Task: estimate the r²SCAN result for Pb7SSe2Te4 (P1).
Answer: theoretical widest gap in the density of states around EF 0.644 eV and theoretical HOMO-LUMO gap 0.644 eV

Q: What does HSE give for a neutral F vacancy defect (Va_F) in triclinic VMnP₂O₈F₂ (P-1) (calculated in a cell of 28 atoms) (remark: doubtful)?
A: The theoretical widest gap in the density of states around EF is 1.262 eV.